First-principles data

amorphous-phase Hf₂Si₂O₅N₂, reaction Si-N + H2O → Si-OH + H-N of one molecule with one Si-N bond, N bound to 3 Si is displaced from Si with 2 O and 2 N ligands, at a single representative 1.7 Å bond forming Si–N–Si angles of 122° and 123° | r2SCAN+rVV10 (remark: this method missed its lab check on reaction energies; a learned potential made the glass; other bonds change too; the search is unsure in glasses with a metal; the attacked bond doesn't fully break) | reaction energy (from the free gas and the empty glass, negative if favourable): 0.28 eV
amorphous SiO₂ surface bearing 1.4 free OH groups per square nanometer, etch step (*O)3Si(OH) + HF(g) + H2O(g) → (*O)2SiF(OH) + *OH + H2O(g) (HF breaking the Si-O back bond, with H2O as the proton's relay), four-coordinate Si site, Si-O = 1.62/1.63/1.65/1.66 Å in the initial state, 1.66 Å bond dissociates, 1.45 nm² periodic cell | HSE06-D3(BJ)//r2SCAN+rVV10 (remark: not checked against measurements; one patch of a glass that a learned potential made; one site of one small amorphous model; other bonds change too; the surface is metastable, as it has a lower form) | reaction energy (from the separated reactants to the separated products): -2.00 eV | desorption energy of the gaseous product: 0.64 eV
cyclo[C(CH₂CH₃)(O)CHCCHCHCH]* → CH₃CH₂C(O)CHCCHCHCH* on Ru(0001) | r2SCAN+rVV10//rev-vdW-DF2 (remark: not checked against measurements) | reaction energy (each species adsorbed separately): -0.82 eV
otherwise clean Si0.5Ge0.5(001)-2×1, reaction Cl* + H* → HCl(g) (recombinative desorption) at neighbouring atoms of two dimers in one row (Si-Cl and Si-H), 2.46 nm² cell | r2SCAN+rVV10 (remark: not checked against measurements; one random arrangement of the alloy) | reaction energy (to the separated products): 2.68 eV
F atom transfer from adsorbed Al(C₂H₅)₂F to the Al-terminated Al₃Ta(110) surface, leaving Al(C₂H₅)₂* | r2SCAN+rVV10//rev-vdW-DF2 (remark: this method puts whole depositions too far uphill) | reaction energy (each species adsorbed separately): 0.81 eV
Ru(C₂H₅)Cl₃* + H* -> RuCl₃* + C₂H₆* step on the Al-terminated RuAl(100) slab | RPBE//rev-vdW-DF2 (remark: this method puts whole depositions too far uphill; a bond is so stretched that an adsorbate may be little more than its pieces) | reaction energy (each species adsorbed separately): -0.14 eV
amorphous HfO₂ with 6.7×10¹⁴ OH/cm², reaction O-H* + HfCp2Me2 → O-Hf(C5H5)2Me* + CH4 (HfCp2Me2 = bis(cyclopentadienyl)dimethylhafnium), 1.19 nm² surface unit cell | rev-vdW-DF2//r2SCAN+rVV10 (remark: not checked against measurements; one patch of a glass that a learned potential made) | reaction energy (from the separated reactants to the adsorbed products): -2.49 eV | reaction energy (from the separated reactants to the separated products): -2.22 eV | desorption energy of the gaseous product: 0.26 eV
amorphous WO₃ surface bearing 4.1 OH groups per square nanometer, a model of the native oxide on W metal, reaction O-H* + Hf(NMe2)4 → O-Hf(NMe2)3* + HNMe2 (Hf(NMe2)4 = tetrakis(dimethylamido)hafnium) at a full inhibitor layer of (dimethylamino)trimethylsilane (bound by SiMe3(NMe2) + H* → SiC3H9* + C2H7N; 2.7 per nm²), 1.46 nm² surface unit cell | r2SCAN+rVV10 (remark: not checked against measurements; a surface atom is drawn up, over an unknown barrier; one patch of a glass that a learned potential made) | reaction energy (from the separated reactants to the adsorbed products): 0.72 eV | reaction energy (from the separated reactants to the separated products): 1.63 eV
β-Si₃N₄(0001) surface terminated with 6.0 OH nm⁻² and 6.0 NH nm⁻², reaction O-H* + Mo(NtBu)2(NMe2)2 → O-Mo(NtBu)(NHtBu)(NMe2)2* (Mo(NtBu)2(NMe2)2 = bis(tert-butylimido)bis(dimethylamido)molybdenum), 1.50 nm² surface unit cell | r2SCAN+rVV10 (remark: not checked against measurements; the slab has a lower form) | reaction energy (from the separated reactants to the adsorbed products): -1.30 eV
the reaction BH* → B* + H* on Rh(111) | RPBE//rev-vdW-DF2 (remark: not checked against measurements) | reaction energy (each species adsorbed separately): 0.28 eV
the reaction CH3CO* → CH2CO* + H* on Si-terminated CoSi2(111) | RPBE//rev-vdW-DF2 (remark: not checked against measurements) | reaction energy (each species adsorbed separately): 0.25 eV
reaction Ti(N(CH3)2)Cl* → TiCl* + N(CH3)2* on Si-terminated C54-TiSi2(111) | optB88-vdW//rev-vdW-DF2 (remark: this method puts whole depositions too far uphill) | reaction energy (each species adsorbed separately): 0.02 eV
loss of one H atom from adsorbed CH₂CHCH₂ to the Ir(111) surface, leaving CH₂CHCH* and H* | RPBE//rev-vdW-DF2 (remark: not checked against measurements) | reaction energy (each species adsorbed separately): -0.01 eV
dissociation of adsorbed CH₂N into HCN* and H* on Si-terminated t-MoSi₂(112) (tetragonal) | rev-vdW-DF2 (remark: not checked against measurements; the surface itself rearranges) | reaction energy (each species adsorbed separately): 0.04 eV
clean Mo(110) surface, reaction Ta(NMe2)5 → TaC8H23N4* + C2H6N* + H* (in which further bonds part too; Ta(NMe2)5 = pentakis(dimethylamido)tantalum), 1.12 nm² surface unit cell | RPBE//r2SCAN+rVV10 (remark: not checked against measurements; other bonds change too) | reaction energy (from the separated reactants to the adsorbed products, with the surface annealed): -0.59 eV
reaction Ti(CH3)(Cp)* → Ti(Cp)* + CH3* on Al-terminated Al3Ti(110) | optB88-vdW//rev-vdW-DF2 (remark: this method puts whole depositions too far uphill) | reaction energy (each species adsorbed separately): -0.17 eV
hydroxylated monoclinic-phase ZrO₂ (1̄11), bridging OH site density 4.5 per nm², reaction O-H* + O-Zr(NEtMe)3* → (O)2Zr(NEtMe)2* + HNEtMe (later ligand exchange; following O-H* + Zr(NEtMe)4 → O-Zr(NEtMe)3* + HNEtMe; the grafted Zr is bonded to two O of the surface), surface cell area 1.33 nm² | r2SCAN+rVV10 (remark: not checked against measurements; other bonds change too) | reaction energy (to the separated products): 1.48 eV | desorption energy of the gaseous product: 0.86 eV
decomposition step of surface-bound cyclic CH₂CH₂CH₂CH₂CH₂ to cyclic CH₂CH₂CH₂CH₂CH plus adsorbed H on Co/Si-terminated CoSi(100) | r2SCAN+rVV10//rev-vdW-DF2 (remark: not checked against measurements; the slab's lower magnetic state isn't used) | reaction energy (each species adsorbed separately): 0.03 eV
Re(0001) with 8.6 F/nm² on the terrace, etch step *ReF5 + *F → ReF6(g) (the Re is an adatom, and takes F from the terrace), surface unit cell of 1.05 nm² | rev-vdW-DF2//r2SCAN+rVV10 (remark: not checked against measurements) | reaction energy (to the adsorbed products, before desorption): 1.25 eV | reaction energy (to the adsorbed product in its lowest form found): 1.27 eV
bond cleavage in SiHCl₃* yielding SiHCl₂* and Cl* on the Ni/Si-terminated (111) facet of NiSi decorated with Si adatoms at 2.6 nm⁻², 1.16 nm² surface supercell | r2SCAN+rVV10//rev-vdW-DF2 (remark: not checked against measurements) | reaction energy (each species adsorbed separately): -0.85 eV
surface dissociation step CH₃CCH₃* + * → CH₃CCH₂* + H* on N/Ti-terminated TiN(100) | RPBE//rev-vdW-DF2 (remark: not checked against measurements) | reaction energy (each species adsorbed separately): -0.01 eV
AlN(0001) surface (3/4 ML NH₂ + 1/4 ML NH₃ atop Al) bearing N-MoO₂Cl* formed from N-H* and MoO₂Cl₂ with release of HCl, reaction MoO2Cl* + H2 → MoHO2* + HCl, 1.00 nm² surface unit cell | optB88-vdW//r2SCAN+rVV10 (remark: not checked against measurements; the adsorbed by-product has given its proton to another atom; the polar slab has an unscreened field; the precursor's own reaction is doubtful; the reference surface relaxed to a lower form) | reaction energy (from the separated reactants to the adsorbed products): 1.25 eV | desorption energy of the gaseous product: 0.56 eV
amorphous-phase Si₂N₂O, reaction Si-O + H2O → Si-OH + H-O of one molecule with one Si-O bond, lowest identified by screening such bonds | r2SCAN on r2SCAN+rVV10 geometries (remark: the same calculation in r2SCAN+rVV10 missed its lab check on reaction energies; a learned potential made the glass) | reaction energy (from the free gas and the empty glass, negative if favourable): -0.66 eV
RhH(PF₃)₃* → RhH(PF₃)₂* + PF₃* on Si-terminated RhSi(011) (MnP-type, b < a < c) | r2SCAN+rVV10//rev-vdW-DF2 (remark: this method puts whole depositions too far uphill) | reaction energy (each species adsorbed separately): -0.60 eV